First-principles data

1. Y₃MgCo₂ [P4/mmm, no. 123]: r²SCAN + SOC magneto-crystalline anisotropy energy density K_MCA -0.16 MJ/m³, MAE -0.067 meV per magnetic atom
2. Y₃Co₄Ge₄ [Immm, no. 71]: r²SCAN + SOC magneto-crystalline anisotropy energy density K_MCA 0.052 MJ/m³, MAE 0.031 meV per magnetic atom